Calculated properties

rhombohedral AuPt (R-3m, no. 166) by GGA-PBE => density of states within about 0.2 eV of the Fermi level 0.584 states/eV per atom, mean Fermi velocity 6.374 10⁵ m/s, shear modulus (Hill average) 42.19 GPa, Young's modulus (Hill average) 117.3 GPa, elastic constant C11 272.9 GPa, elastic constant C12 140.5 GPa
ScInGeS (P3m1) by vdW-DF-cx => formation energy -0.75 eV/atom